First-principles data

formula & case & method & remark & E_seg relative to the most stable bulk Ru site (negative = bound) [eV] \\
\hline
Ta diffusion along the coincidence interface of Ru(0001) with Ti-terminated TiN(111) & near-coincidence 16:13 cell, rotated through 13.9°, TiN layer under 0.3% and 0.3% in-plane strain & RPBE & the same calculation in r2SCAN missed its lab check; an idealized interface & -0.16 \\
diffusion of N along the (11-23)[1-100] symmetric tilt GB in hcp Ru & - & PBEsol & the same calculation in r2SCAN missed its lab check & -1.59 \\
N diffusion along the coincidence interface of Ru(0001) with Ti(0001) & coincidence lattice with 16:13 surface cells, θ = 13.9°, ε(Ti) = 2.2%, 2.2% & r2SCAN & this method missed its lab check; an idealized interface; the defect probably lies lower away from the interface & -3.92 \\
C diffusion along the coincidence interface of Ru(0001) with two sheets of graphene & commensurate 13:16 surface cells, θ = 13.9°, ε(graphene) = -1%, -1% & r2SCAN+rVV10 & the same calculation in r2SCAN missed its lab check; an idealized interface & -0.24 \\
Cu diffusion along the coincidence interface of Ru(0001) with N-terminated WC-type TaN(0001) & near-coincidence 16:13 cell, rotated through 13.9°, TaN layer under 2.2% and 2.2% in-plane strain & RPBE & the same calculation in r2SCAN missed its lab check; an idealized interface; not relaxed in its magnetic state & -0.84 \\
S diffusion along the coincidence interface of Ru(0001) with Si-terminated 3C-SiC(111) & near-coincidence 4:3 cell, rotated through 30°, SiC layer under 1.4% and 1.4% in-plane strain & RPBE & the same calculation in r2SCAN missed its lab check; an idealized interface & -1.27 \\